First-principles data

compound & functional & remark & Si–Br distance in the transition state, breaking bond [angstrom] & ν_imag of the transition state (magnitude, slab frozen) [cm⁻¹] & net Bader charge of the adsorbate at the transition state [e] & ZPE correction to the forward barrier [eV] \\
\hline
SiBrN(CH3)2* → SiN(CH3)2* + Br* on the Si-terminated TaSi2(10-12) surface & rev-vdW-DF2 & - & 2.72 & 53 & -0.52 & -0.04 \\
SiBr2Cl* → SiBrCl* + Br* on the Si-terminated NbSi2(10-12) surface & rev-vdW-DF2 & - & 3.13 & 47 & -0.65 & -0.01 \\
surface reaction SiBr3N(CH3)2(ads) → SiBr2N(CH3)2(ads) + Br(ads) on C49-TiSi2(021) with Si termination (lattice parameters a < c < b) & rev-vdW-DF2 & - & 2.54 & 63 & -0.46 & -0.02 \\
reaction SiBr* → Br* + Si* on Mo/Si-terminated tetragonal MoSi2(110) & rev-vdW-DF2 & - & 3.31 & 7 & -0.37 & -0.01 \\
SiBr* dissociation to Br* and Si* on the Mo(321) surface & rev-vdW-DF2 & the saddle is mainly another motion than the bond's breaking & 2.32 & 41 & -0.46 & -0.01 \\
SiBr2CH3* → SiBrCH3* + Br* on Si-terminated TiSi(210) (b < c < a) & rev-vdW-DF2 & - & 2.99 & 94 & -0.77 & -0.01 \\